compound; symmetry; method; remark; highest zone-center phonon frequency [cm-1]
MnMg2B6; C2/m, monoclinic; PET-OMat-S (machine-learned potential); without LO-TO splitting; 884
Al3Ga2P4As; R3m, rhombohedral; PBE; without LO-TO splitting; 438